Computed values

compound, symmetry, system, theory, remark, result
BaNi4O8, R-3m, -, HSE, -, "calculated smallest direct band-gap energy E_g,dir 1.68 eV; calculated density 4.73 g/cm^3; formation energy ΔE_cp relative to the most competing phases 105 meV atom⁻¹"
spinel MnFe2O4, Fd-3m, -, the RPA on the spins' coupling (on r2SCAN+U's orbitals), -, RPA energy gain of ferromagnetic over antiparallel alignment -161 meV per magnetic atom; RPA cation–anion–cation exchange constant -20.2 meV
TaNiPt2 (112), I4/mmm, NM calculation, r²SCAN, -, work function Φ 5.07 eV
V2OF5, P1, -, r2SCAN+U, -, bulk elastic modulus 29 GPa
Fe6Ga2Al, C2/m, -, r²SCAN, -, magnetic moment 1.69 μ_B/atom
Sc3CoO, Cmcm, NM calculation, r²SCAN, -, V/N 15.3 Å³/atom
YPd2B, P6222, -, r²SCAN, -, calculated electronic band gap 0.00 eV
Li2AgSb, F-43m, -, r²SCAN, -, calculated density 5.59 g/cm^3; formation energy ΔE_cp relative to the most competing phases -6 meV atom⁻¹; E_coh per atom 2.65 eV per atom
LaZnSbO, P4/nmm, (101) surface, r²SCAN, -, surface formation energy 0.69 J/m^2
Y2MgZrO6, P21/c, -, G0W0 with the Bethe-Salpeter equation (from r2SCAN), "estimated for the indirect exciton, with the direct one at 6.10 eV", calculated optical gap E_opt from G_0W_0 plus the Bethe-Salpeter equation 5.82 eV
MgZn2P2, P-4m2, -, r²SCAN, -, V/N 19.5 Å³/atom
Fe2P2O7, P21/c, -, HSE, -, E_form -2.15 eV per atom
MnRu2Al3 (110), P4/mmm, -, r²SCAN, -, surface formation energy 2.12 J/m^2
LaCo9Si4, I4/mcm, -, r²SCAN, -, E_form -0.39 eV per atom
TlDyS2 (0001), R-3m, -, r2SCAN+rVV10, may be polar, surface formation energy 0.94 J/m^2
Rb2Sr(CO3)2, R-3m, -, r²SCAN, -, shear elastic modulus 18 GPa; elastic modulus (E) 48 GPa
Ti2NbSi (130), Cmcm, -, r²SCAN, -, work function Φ 4.32 eV
Nb2V2CoNi, Amm2, -, r²SCAN, -, shear elastic modulus 76 GPa; elastic modulus (E) 203 GPa
Fe5Si, P-3m1, -, r²SCAN, -, maximum magnetic moment on an individual atom 2.73 μB; magnetic polarization J 2.12 T; modulus of the electron spin polarization P(E_F) 48 %; energy advantage of parallel spin alignment over the best alternative arrangement 52 meV per magnetic atom
MnPd5Zn2, I4/mmm, -, r²SCAN, -, magnetic moment 0.00 μ_B/atom
ε1-Cu3Ge, Pmmn, (011) surface, r²SCAN, -, surface formation energy 1.11 J/m^2
Gd2Rh2Hg, P4/mbm, -, r2SCAN+rVV10, -, V/N 20.8 Å³/atom
Ce2Ru2Pb, Cmmm, -, r²SCAN, -, magnetic moment 0.00 μ_B/atom
Al2CS, R-3m, -, DD-r2SCANH, -, calculated electronic band gap 4.02 eV